Computed values

r2SCAN + T-matrix and Boltzmann transport run on cubic BAs (F-43m), boron-site tungsten, charge -1, W relaxed off the site, like an interstitial beside a vacancy, no free-carrier scattering, 1e20 defects/cm³ (remark: this method missed its lab check on dopants that give free carriers; rough, as its electronic state depends on the k-points) finished: kL (T = 300 K, boundary scattering length 20 nm) = 12.3 W/(m K), kL (T = 300 K, boundary scattering length 100 nm) = 21.2 W/(m K), kL (T = 300 K, boundary scattering length 1000 nm) = 29.8 W/(m K)
r2SCAN+rVV10 run on MoSi2(110)/w-AlN(0001)/MoSi2(110) heterostructure under short-circuit boundary conditions, 8 cation planes thick, tetragonal MoSi2 strained to fit the film, abrupt single-domain model, at the interface that the polarization points away from (remark: not checked against measurements; an electrode reconstructed) finished: N_contacts/A for N(film)–Si(electrode) = 6.7 per nm², length of the shortest contact between nitrogen in the film and silicon in the electrode = 1.80 Å, avg. contact length, film N to electrode Si = 1.82 Å, N_contacts/A for N(film)–Mo(electrode) = 5.3 per nm², length of the shortest contact between nitrogen in the film and molybdenum in the electrode = 2.37 Å, avg. contact length, film N to electrode Mo = 2.41 Å
r2SCAN+rVV10 run on one Pd adatom on freestanding monolayer h-BN with a single V_B, in-plane lattice expanded by 2% biaxially, where it lands finished: q_Bader(Pd) = 0.81 e, atomic moment of palladium by Hirshfeld analysis = 0.50 Bohr magnetons, net spin magnetization = 1 Bohr magnetons, nearest-neighbor Pd–N distance = 1.90 Å
HSE06-D3//r2SCAN+rVV10 run on EtOH adsorbed on chlorinated rutile TiO2(110), with 2.6 terminal Cl and 2.6 bridging Cl per nm², coverage 0.87 per nm², intact (remark: not checked against measurements; depends on the slab's thickness) finished: adsorption energy, defined as E(adsorbate/surface) − E(surface) − E(free adsorbate) = -1.61 eV